rev-vdW-DF2 run on reaction Ru(EtCp)(dmpd)* → Ru(cyclo[C(CHCH3)CHCHCHCH])(dmpd)* + H* on Ru(0001), dmpd: 2,4-dimethylpentadienyl (remark: this method puts whole depositions too far uphill; an adsorbed state has a lower form, perhaps behind a barrier) finished: ΔE_rxn (species adsorbed separately) = -2.78 eV
optB88-vdW//rev-vdW-DF2 run on N(CH3)2 loss from MoO(N(CH3)2)* to give MoO* + N(CH3)2* on molybdenum (111) (remark: this method puts whole depositions too far uphill) finished: ΔE_rxn (species adsorbed separately) = 0.32 eV